With DFT-PBEsol, we obtain for Cd4ZnHgSe6 (space group P1) (remark: doubtful: the gap is so narrow that the bands may be inverted) a hole mass (harmonic mean over directions) of 0.086 m_e.

With SCAN+rVV10, we obtain for rhombohedral La3AsO6 (space group R-3) a hole mass (harmonic mean over directions) of 2.552 m_e.

Calculations on trigonal RhAgRb2H6 (space group P-3m1) with DFT-PBEsol yield a hole mass (harmonic mean over directions) of 1.268 m_e, a shear modulus (Hill average) of 10.63 GPa, a Young's modulus (Hill average) of 27.51 GPa, an elastic constant C11 of 33.21 GPa and an elastic constant C12 of 11.89 GPa.

Calculations on SrSn2Te3 (space group P-3m1) with DFT-r2SCAN yield a hole mass (harmonic mean over directions) of 0.173 m_e.

Calculations on K3Sc3SeS2Te3 (space group Cm) with DFT-PBEsol yield a hole mass (harmonic mean over directions) of 0.313 m_e, a shear modulus (Hill average) of 25.04 GPa, a Young's modulus (Hill average) of 62.25 GPa, a highest zone-centre vibration of the computed cell of 280.4 cm⁻¹, an energy of mixing from KScSeTe and KScSTe in the R3m structure of 0.841 meV/atom and a Poisson's ratio (Hill average) of 0.243.

With HSE06+D3(BJ), we obtain for monoclinic Sb2SeS3 (space group Cm) a hole mass (harmonic mean over directions) of 0.400 m_e, a highest zone-centre vibration of the computed cell of 396.5 cm⁻¹ and an energy of mixing from SbSe2 and SbS2 in the C2/m structure of -5.173 meV/atom.

With DFT-r2SCAN, we obtain for trigonal Zn2BeS2Se (space group P3m1) a hole mass (harmonic mean over directions) of 0.395 m_e.

With DFT-r2SCAN, we obtain for tetragonal BiZnO2I (space group I4mm) a hole mass (harmonic mean over directions) of 0.731 m_e.

With DFT-PBEsol, we obtain for tetragonal Al4GaN5 (space group I-4) (remark: doubtful) a hole mass (harmonic mean over directions) of 0.614 m_e.

Calculations on SrAsH (space group P21/m) with PBEsol+SOC (remark: doubtful: the gap is so narrow that the bands may be inverted) yield a hole mass (harmonic mean over directions) of 0.220 m_e.

With DFT-r2SCAN, we obtain for monoclinic ZnSr2I6 (space group C2/m) a hole mass (harmonic mean over directions) of 1.326 m_e.

With DFT-PBEsol, we obtain for rhombohedral Al2CO (space group R-3m) a hole mass (harmonic mean over directions) of 0.626 m_e, a shear modulus (Hill average) of 127.9 GPa, a Young's modulus (Hill average) of 314.7 GPa, an energy relative to the P-4m2 structure of -37.60 meV/atom and a Poisson's ratio (Hill average) of 0.230.

Calculations on cubic SnMnF6 (space group Fm-3m) with AM05 (remark: not the ground state; doubtful) yield a hole mass (harmonic mean over directions) of 1.834 m_e.

Calculations on PbCl2F (space group I4/mmm) with vdW-DF (remark: doubtful: the gap is so narrow that the bands may be inverted) yield a hole mass (harmonic mean over directions) of 2.120 m_e.

Calculations on SrSbPO6 (space group P312) with DFT-r2SCAN (remark: doubtful) yield a hole mass (harmonic mean over directions) of 5.114 m_e.

Calculations on Sn4S2TeSe (space group Pm) with SCAN+rVV10 yield a hole mass (harmonic mean over directions) of 0.334 m_e.